First-principles data

## RbUAuSe3 in Cmcm, no. 63, (110) face, 11.9 Å film
LDA results
D(E) averaged from about 0.2 eV below to about 0.2 eV above EF: 1.468 states/eV per atom
degree of spin polarisation around EF: 100 %
maximum atom-resolved spin moment: 1.946 Bohr magnetons

## NbRu3Ni2Al4 in Amm2, (010) surface, 8.4 Å film
optB86b-vdW results
D(E) averaged from about 0.2 eV below to about 0.2 eV above EF: 0.544 states/eV per atom

## ordered ScAs0.5Sb0.5 in R-3m, no. 166, (11-20) face, 5.9 Å film
HSE results
D(E) averaged from about 0.2 eV below to about 0.2 eV above EF: 0.276 states/eV per atom

## EuCd2Sb2 in P-3m1
MS-B86bl results
D(E) averaged from about 0.2 eV below to about 0.2 eV above EF: 0.473 states/eV per atom
degree of spin polarisation around EF: 93.34 %
maximum atom-resolved spin moment: 6.634 Bohr magnetons